Computed values

* Ir2CuSi (space group Fm-3m, #225): r²SCAN unscreened Drude ħω_p 6.19 eV, lowest plasmon energy 20.70 eV, percentage of solar radiation absorbed by an opaque slab 43 %, light transmittance τ_v of a 10 nm layer 25 %, interband ε_2 averaged over 800–2500 nm 16